Simulation summary

PBEsol ΔSCF on r2SCAN+rVV10 geometries predicts that a C atom (in C4H13HfN2O; bonded to 3 H and N; one of 4 alike) of the adsorbed product of the step O-Hf(NMe2)3* + H2O → O-Hf(NMe2)2(OH)* + HNMe2 (earlier: Hf(NMe2)4 binds at O-H and loses NMe2 as HNMe2) on hydroxylated monoclinic HfO2(001), with 7.6 bridging OH per nm² (coverage 0.95 per nm²) (remark: not checked against measurements; the product may have lower forms) has a C 1s core-level shift (CLS) vs. C bonded to 3 H and N in gas-phase TDMAH, averaged over 8 such atoms of -0.38 eV.
rev-vdW-DF2 predicts that the reaction H2* → 2 H* on Al/Ni-terminated NiAl(110) precovered with 8.5 CH3 per nm² (0.94 nm² cell) (remark: not checked against measurements) has a surface reaction energy ΔE, each adsorbate in its own cell of -0.34 eV.
HSE06+D3(BJ) gives an interstitial O defect in the near-interface region of an amorphous HfO$_2$/monolayer WS$_2$ stack (0.1 Å into the monolayer WS2 from interface 1, bonded to 1 S at charge 0, bonded to 1 H + 1 Hf at charge -2) (remark: one site in one model; the defect moves or rebonds away from this site; this method missed its lab check) an E$_t$ − E$_V$ (0/-2, ML WS$_2$) of 1.12 eV, an adiabatic (0/-2) trap level below the monolayer WS$_2$ conduction band of 0.95 eV, an E$_t$ − E$_v$ (0/-2), a-HfO$_2$ of 2.38 eV and a depth of the (0/-2) defect level below the conduction band edge of amorphous HfO$_2$ of 3.18 eV.
HSE06-D3(BJ)//r2SCAN+rVV10 predicts that the etch step (*N)2(*NH)SiF + HF(g) → (*N)(*NH)SiF2 + *NH (HF breaking the Si-N back bond (to *N)) on β-Si$_3$N$_4$(0001) surface with 6.0 OH groups and 6.0 NH groups per nm² (1.50 nm² cell) (remark: not checked against measurements; the surface is metastable, as it has a lower form) has a pre-reaction adsorption energy (negative = favorable) of -0.56 eV.
r2SCAN on r2SCAN+rVV10 geometries predicts that a free-standing (111) film of 6 cation layers cut from polar orthorhombic (Pca21) ZrO2 (polar axis c, with 1 × (OH⁻ added on the positive face and H⁺ added on the negative face), doped with 2 Al for Zr and 1 O vacancy per 46 Å² cell, dopants in the middle layers) (remark: not checked against measurements; sensitive to the arrangement of H; its sign can depend on which middle layer the dopants took) has a dopant-induced shift in the vacuum-level step ΔE$_{vac}$ (P+ surface minus P− surface) of 0.28 eV.
r2SCAN ΔSCF on r2SCAN+rVV10 geometries predicts that a surface Si atom (bonded to 3 Si, and to Cl of the adsorbate; 1.3 Å below the adsorbate-free surface's top heavy atom) beside reacted AlMe2Cl (split into CH3AlCl (on Si) and CH3 (on Si)) on bare silicon (111) in the adatom and rest-atom (2×2) reconstruction (coverage 0.65 per nm²) (remark: its lab check passed, but had no case like this; the real surface's full reconstruction is left out; other products may be lower) has a BE(Si 2p3/2) relative to E$_{vac}$ of the surface prior to adsorption (single-line experimental calibration) of 105.13 eV, a binding energy offset of the silicon 2p3/2 photoemission peak from the substrate's own peak of 1.05 eV, an initial-state term of ΔE$_B$(Si 2p3/2) relative to the substrate line of 0.93 eV and a final-state (screening) contribution to the Si 2p3/2 binding energy shift from the substrate line of 0.12 eV.
harmonic transition-state theory on optB88-vdW//rev-vdW-DF2 gives Ru(CH$_2$CHCHCH$_2$)(CO)$_3$* → Ru(CH$_2$CHCHCH)(CO)$_3$* + H* on Ru(0001) precovered with 10.1 H/nm² (1.59 nm² cell) (remark: the same calculation in rev-vdW-DF2 missed its lab check on clean surfaces' barriers; the search may have missed a lower arrangement of the layer; may be too fast, as any rise to the separated fragments isn't counted) a log₁₀ of the reaction probability per gas-surface collision at 300 °C, without blocking by the layer of 0.0.
r2SCAN+rVV10 predicts that the reaction GaCH3* → Ga* + CH3* (decomposition of an adsorbed fragment; the group's CH3 moves to a surface Ge atom that is bonded to its site) bridging neighbouring atoms of two dimers in one row (Si and Si) on otherwise bare Si$_{0.5}$Ge$_{0.5}$(001)-2×1 surface, biaxially strained by −2.0% to match the in-plane lattice of Si (2.36 nm² cell) (remark: this method missed its lab check on barriers; one random arrangement of the alloy; the reference surface relaxed to a lower form) has an E$_{act}$ of 1.07 eV and an activation energy of the reverse reaction of 1.61 eV.
transition-state theory on PBE0-D3(BJ) gives the gas-phase reaction Ga(iPr-amd)3 + H2O → Ga(OH)(iPr-amd)2 + HiPr-amd (iPr-amd: N,N'-diisopropylacetamidinato) (remark: not checked against measurements; the barrier from the reactants' complex may be much higher) a base-10 logarithm of the per-molecule reaction rate in s⁻¹ at 200 °C and p(co-reactant) = 100 Pa of -1.4, a base-10 logarithm of the per-molecule reaction rate in s⁻¹ at 300 °C and p(co-reactant) = 100 Pa of -0.8 and a base-10 logarithm of the per-molecule reaction rate in s⁻¹ at 400 °C and p(co-reactant) = 100 Pa of -0.4.
B3LYP-D4/C-PCM predicts that the second transition state in the aqueous cleavage of the Si-O bond of Si(OH)3-OPO(OH)2 (a cluster model of phosphosilicate glass) by two HF (3 further explicit waters, etchant at 1 mol/L, its parts already together, associative path; at this point: Si-O breaks) has a silicon–oxygen separation along the bond to the leaving group of 2.385 Å and a magnitude of the imaginary vibrational frequency of 56 cm-1.
optB88-vdW//rev-vdW-DF2 gives CH$_3$CH(CH$_3$)OH adsorbed on the (111) face of rhodium already covered with 1.9 cyclopentadienyl ligands per square nanometer (1.57 nm² cell) (remark: the same calculation in rev-vdW-DF2 missed its lab check on clean surfaces) an energy of adsorption (negative = exothermic) of -0.80 eV.
r2SCAN+rVV10 predicts that the reaction Si-O + H2S → Si-SH + H-O of one molecule with one Si-O bond in amorphous SiOCN with 11% H (modelled as Si40O40N18C10H14) (at one 1.61 Å bond picked as typical, with the attacked Si bonded to 2 O, 1 N and 1 C, and the leaving O to 2 Si at an angle of 152° to the bond, at the transition state) (remark: the glass is a bond-switching model; the attacked bond doesn't fully break) has an imaginary normal-mode frequency with the remainder of the glass matrix immobilized of 184 cm-1, a distance between the attacked Si and the leaving O of 1.80 Å, a r(Si_attacked–S_molecule) of 2.38 Å, a distance of the transferred hydrogen atom from the molecule's sulfur atom of 2.27 Å and an O···H distance (leaving atom to transferred atom) of 1.01 Å.